Compound, System, Functional, Remark, "TS energy shift, covered minus clean surface, gas-referenced [eV]"
the reaction Rh(C2H4)2(acac)* → Rh(C2H4)(acac)* + C2H4* on Rh(211) precovered with 5.6 CH3 per nm², "1.78 nm² cell, acac: acetylacetonate", r2SCAN+rVV10//rev-vdW-DF2, the same calculation in rev-vdW-DF2 missed its lab check on clean surfaces' barriers; DFT didn't follow the whole path; the slab's lower magnetic state isn't used; it binds differently on the clean surface, 1.80
the reaction N2H4* → 2 NH2* on Ir(111) precovered with 1.2 (EtCp) per nm², 1.61 nm² cell, r2SCAN+rVV10//rev-vdW-DF2, the same calculation in rev-vdW-DF2 missed its lab check on clean surfaces' barriers; the clean surface's cell may differ in width, 0.48
surface reaction CH3CH(CH3)OH_ads → CH3CH(CH3)O_ads + H_ads on Mo(110) with 1.7 × 10¹⁴ cm⁻² of preadsorbed C6H6, slab area 1.75 × 10⁻¹⁴ cm² per cell, RPBE//rev-vdW-DF2, the clean surface's cell may differ in width, 0.33
Ru(acac)3* → Ru(acac)2* + acac* on O-precovered Ru(0001) (5.0 O/nm²), "1.59 nm² cell, acac: acetylacetonate", rev-vdW-DF2, "this method missed its lab check on clean surfaces' barriers; the barrier may be far too high, as the path may not begin at the reactant's lowest pose; DFT didn't follow the whole path; the clean surface's value is doubtful", 1.30